DFT results

GGA-PBEsol gives a titanium-for-gallium substitution in rhombohedral perovskite LaGaO<sub>3</sub> (25% Ti-doped) a total spin magnetic moment of the cell of 1 Bohr magnetons and a largest atomic spin magnetic moment of 0.580 Bohr magnetons.
HSEsol gives a neutral rhodium-on-ytterbium antisite defect in cubic Laves phase YbRh<sub>2</sub> (supercell of 24 atoms) (remark: doubtful) a total spin magnetic moment of the cell of 5.805 Bohr magnetons.
HSE gives a neutral Ag vacancy in Mo7Ag (P4/mmm) (32-atom cell) an electronic DOS in a window of about ±0.4 eV centered on the Fermi energy of 0.664 states/eV per atom.
HSE predicts that the (100) surface of FrRb4H5 (Immm) (4.2 Å film) has a film thickness t from the outermost nuclear positions of 2.328 angstrom and a shortest interatomic distance d<sub>min</sub> of 2.697 angstrom.
SCAN+rVV10 gives AlSnS<sub>2</sub> (R-3m) (remark: doubtful: it includes the strain energy of another functional's geometry) a ΔH<sub>f</sub> of -0.90 eV atom⁻¹.
GGA-PBEsol gives an arsenic-for-sulfur substitution (next to 2 Pb and 4 Sn) in SnPbS<sub>2</sub> (Pmmm) (on 1 of 12 sublattice sites) a substitution energy E<sub>sub</sub> of 1.15 eV.
GGA-PBEsol predicts that V3Au2 (I4/mmm) has an electronic DOS in a window of about ±0.4 eV centered on the Fermi energy of 0.787 states/eV per atom.
HSE predicts that In<sub>2</sub>Ga<sub>3</sub>AlSb<sub>6</sub> (P-4m2) has a ΔH<sub>f</sub> of -0.23 eV atom⁻¹.
HSE gives S substituting for Se (site 1 of 4) in Zn3In2Se6 (R3) (1 in 18) (remark: doubtful: it includes the strain energy of another functional's geometry) a substitution energy E<sub>sub</sub> of -0.01 eV.
r²SCAN gives N substituting for O (site 1 of 2) in CrPO4F (C2/c) (1 in 16) a lattice parameter a of 6.787 angstrom, a unit-cell edge length b of 7.546 angstrom, a unit cell dimension c of 7.170 angstrom, a mean dopant–nearest-neighbour distance of 1.654 angstrom and a volumetric strain based on volume per atom of -0.552 %.
MACE-MPA-0 (machine-learned potential) predicts that a neutral iron-on-zinc antisite defect in FeNi<sub>9</sub>Zn<sub>2</sub> (P4/mmm) (48-atom cell, μ<sub>i</sub> = μ<sub>i</sub>(pure element)) has a defect formation enthalpy ΔH<sub>f</sub> of 0.02 eV.
r2SCAN+rVV10+SOC predicts that a two-dimensional crystal of WReSSe<sub>3</sub> (Pmn2<sub>1</sub>) (1-layer-thick film) (remark: doubtful: the cells may differ in a second way, such as a distortion that only some of them made, so their differences needn't come from the stated change) has a cleaving energy of 0.40 J m⁻².
optB86b-vdW gives a MgSnO<sub>2</sub>(100) slab (Ama2) (14.5 Å thick) (remark: doubtful: it includes the strain energy of another functional's geometry) an E<sub>surf</sub> of 0.75 J m⁻².
WC predicts that MgFeAlO<sub>4</sub> (Imma) has a largest atomic spin magnetic moment of 3.853 Bohr magnetons.
GGA-PBEsol gives InAl<sub>2</sub>P<sub>3</sub> (C2/m) (remark: doubtful) a hole eff. mass (directional harmonic avg.) of 0.331 m_0.
GGA-PBEsol gives Na<sub>3</sub>Ag<sub>2</sub>AuC<sub>6</sub> (C2/m) a cell volume per atom of 18.1 Å³/atom.